TiNbO4 (space group I-4m2), +2.4% biaxial strain in the (001) plane by DFT-PBE → net moment 0.10 μB/atom
MnZn (space group Pm-3m) by MS2 → net moment 1.41 μB/atom
Cd3MnAs2I2 (space group P3m1), spins antiparallel between neighbouring (10-10) planes by DFT-PBEsol → net moment 0.00 μB/atom
NaCr8O13 (space group R-3) by DFT (r2SCAN) → net moment 1.04 μB/atom